Simulation summary

When CHOH adsorbed on Mo(110) precovered with 1.1 PhMe per nm² (1.75 nm² cell) is calculated with rev-vdW-DF2 (remark: this method missed its lab check on clean surfaces), the formation energy (against CH4(g), H2O(g) and H2(g)) is 1.08 eV.

We ran LAK on r2SCAN geometries on a Zn atom (bonded to 4 O; 3.96 Å from the defect) at an O vacancy holding two H (charge +2; as one H on metal and a hydroxyl; the missing O was bonded to 1 Ga and 3 Zn; nearest metals Ga at 1.8 Å, Zn at 1.9 Å, Zn at 2.5 Å, Ga at 3.2 Å and Zn at 3.2 Å) in amorphous oxide of Ga and Zn in the atomic ratio 1:5 (remark: such values missed their lab check; a learned potential made the glass) and found that its quadrupole coupling C_Q of ⁶⁷Zn is 22.4 MHz.

When the product complex of the gas-phase ligand exchange NiCl2 + In(CH3)3 → Ni(CH3)Cl + In(CH3)2Cl (triplet) is calculated with ωB97M-V//ωB97X-D3(BJ) (remark: not checked against measurements), the enthalpy at 298 K relative to the separated reactants is -151.3 kJ/mol.

When gaseous TiCl2(NMe2) (name: dichloro(dimethylamido)titanium) is calculated with G0W0@ωB97X-D3(BJ)//ωB97X-D3(BJ) (remark: not checked against measurements), the binding energy of occupied level 13 (counted from the highest, with levels of like energy grouped) is 16.2 eV, the binding energy of occupied level 14 (counted from the highest, with levels of like energy grouped) is 16.5 eV, the binding energy of occupied level 15 (counted from the highest, with levels of like energy grouped) is 20.6 eV, the binding energy of occupied level 16 (counted from the highest, with levels of like energy grouped) is 23.6 eV, the binding energy of occupied level 17 (counted from the highest, with levels of like energy grouped) is 24.0 eV and the binding energy of occupied level 18 (counted from the highest, with levels of like energy grouped) is 28.0 eV.

We ran PBEsol on r2SCAN geometries on Cl on C's site (0.8 Å into the electrode from the electrode's outer plane; nearest its centre are Cl at 0.0 Å, Ti at 2.3 Å and Ti at 2.3 Å) in a stack of Ti3AlC(001)/monoclinic HfO2(001)/Ti3AlC(001) (remark: atoms' shifts narrowly missed their lab check; one small model of the interface; includes a wider rearrangement of the stack; the stack's own moments are left out) and found that its initial-state Ti 2p binding-energy shift caused by the defect (mean over 2 atoms 2.3 Å from the defect's centre, the lower in value of 2 sorts there) is -0.04 eV, its initial-state Ti 2p binding-energy shift caused by the defect (one atom 2.3 Å from the defect's centre, the higher in value of 2 sorts there) is 0.17 eV, its initial-state Ti 2p binding-energy shift caused by the defect (one atom 2.4 Å from the defect's centre, the lower in value of 2 sorts there) is 0.00 eV, its initial-state Ti 2p binding-energy shift caused by the defect (one atom 2.4 Å from the defect's centre, the higher in value of 2 sorts there) is 0.09 eV, its initial-state Al 2p binding-energy shift caused by the defect (one atom 3.0 Å from the defect's centre) is 0.23 eV and its initial-state Al 2p binding-energy shift caused by the defect (mean over 2 atoms 3.1 Å from the defect's centre) is 0.09 eV.

We ran PBE0-D3(BJ)/SMD//B3LYP-D4 on the aqueous cleavage of the Si-N bond of the silicon oxynitride cluster model Si(OSiH3)3-NHSiH3 by HF2⁻ with NH4⁺ (3 more waters included explicitly, 1 mol dm⁻³ etchant with its components already associated, proceeds associatively) (remark: this method missed its lab check) and found that its Gibbs energy of the product complex relative to the separated reactants (25 °C) is -15.3 kJ/mol.

When an O atom (bonded to 2 In and 2 Zn; 3.42 Å from the defect) at an O vacancy holding one H (charge -1; as H on metal; the missing O was bonded to 4 In; nearest metals In at 2.0 Å, In at 2.2 Å, In at 2.3 Å, In at 2.6 Å and Zn at 3.5 Å) in amorphous In-Zn oxide (In:Zn = 2:1) is calculated with DFT-r2SCAN (remark: such values missed their lab check; a learned potential made the glass; it may ionize in a larger cell; metals trap two of the electrons, and in HSE06 such forms are almost never as stable as charge +1), the quadrupole coupling C_Q of ¹⁷O is -2.14 MHz and the field-gradient asymmetry η is 0.61.

When an O atom (neighbours Ga at 1.89 Å (which has 4 O), Ga at 1.90 Å (4 O), Zn at 1.97 Å (4 O)) in amorphous Ga-Zn oxide (Ga:Zn = 1:2) (defect-free, quenched sample 5, 1 eV broadening, energy scale calibrated to ZnO's measured peak) is calculated with r2SCAN with half a core hole (remark: such values missed their lab check; a learned potential made the glass), the onset of the O K-edge absorption (where the cross-section reaches 0.25 Mb) is 532.50 eV, the centroid of the O K-edge absorption (over 528 to 548 eV) is 538.99 eV, the peak energy of the O K-edge absorption (1st of 3 peaks) is 535.9 eV, the peak energy of the O K-edge absorption (2nd of 3 peaks) is 539.1 eV and the peak energy of the O K-edge absorption (3rd of 3 peaks) is 541.2 eV.

We ran DFT-PBEsol on perovskite BaZrO3:Sc,Nb (1 Sc_Zr + 1 Nb_Zr per 8 f.u.) (lowest-energy configuration found, zero stress, SG C2/m, pseudocubic a ≤ b ≤ c, single-domain, 0 K, strain held fixed) (remark: the same calculation in r2SCAN+rVV10 missed its lab check) and found that its mean static permittivity is 72.9, its static permittivity along a is 58.2, its static permittivity along b is 80.3 and its static permittivity along c is 80.3.

When formerly bare GaN(10-10) after exchanging 2.0 N per nm² for Br at 3 Br per N (simulation cell with a 0.99 nm² cross-section parallel to the surface) is calculated with r2SCAN+rVV10, the number of broken back bonds in the cell is 0.

We ran HSE06+D3(BJ) on an O vacancy near the a-Al2O3/monolayer-WSe2 interface (site in the amorphous Al2O3 film, 4.3 Å off interface 2, CN = 3 (Al)) (remark: one site in one model) and found that its net spin moment (charge state +1) is 1 μB, its shortest distance across the vacancy, Al-Al (charge state +1) is 3.20 Å and its largest Hirshfeld spin of one atom, on Al (charge state +1) is 0.39 μB.

When the reaction O-Sn(tBu)(NMe2)2* + H2O → O-Sn(tBu)(NMe2)(OH)* + HNMe2 (co-reactant's ligand exchange; following O-H* + Sn(tBu)(NMe2)3 → O-Sn(tBu)(NMe2)2* + HNMe2; the grafted Sn is bonded to one O of the surface) on hydroxylated rutile SnO2 (110) surface with terminal and bridging OH densities of 4.7 and 4.7 nm⁻² respectively (cell cross-section 1.29 nm² parallel to the surface) is calculated with RPBE//r2SCAN+rVV10 (remark: not checked against measurements; sensitive to the slab's thickness), the adsorption energy before reaction (negative if bound) is -0.17 eV and the reaction energy (from the separated reactants to the separated products, at the best site found) is -0.76 eV.

When Ru1 Si1 (space group Pm-3m, #221) (biaxial tension, εxx = εyy, σzz = 0, z ⊥ (100)) is calculated with DFT-r2SCAN, the biaxial modulus (at small strain) is 610 GPa.

We ran DFT-HSE06 on N at the O position in zircon (ZrSiO4) (remark: a further charge may be stable; the carriers may be the host's own; a charge may not be stable; not checked against measurements) and found that its highest stable charge is 5 e.

When O2 Si1 (space group P41212, #92) (α-cristobalite structure, tension along [110] under uniaxial stress) is calculated with DFT-r2SCAN (remark: the structure may change to another form before the highest stress; past the peak, where the crystal may have given way; past the first instability in r2SCAN), the distance between the Si-O neighbours that the load stretches most (at 55% tensile strain) is 2.126 Å.

When an O atom (bonded to 1 In, 1 Ga and 1 Zn; 2.68 Å from the defect) at an O vacancy with one H 2.4 Å away (charge -1; as H on metal; the missing O was bonded to 3 In and 1 Ga; the metals nearest to the vacant site are Ga at 1.4 Å, In at 1.9 Å, In at 2.1 Å, In at 2.5 Å and Ga at 3.4 Å) in a-InGaZnO4 is calculated with DFT-r2SCAN (remark: not checked against measurements; a learned potential made the glass; it may ionize in a larger cell; metals trap two of the electrons, and in HSE06 such forms are almost never as stable as charge +1; without the cell's charged background, about 0.2 eV higher per unit of positive charge; with the core hole its sign may differ), the initial-state O 1s binding-energy shift (relative to its element's mean in the defect-free film) is -0.14 eV and the initial-state O 1s binding-energy shift (relative to the same atom without the defect) is -0.19 eV.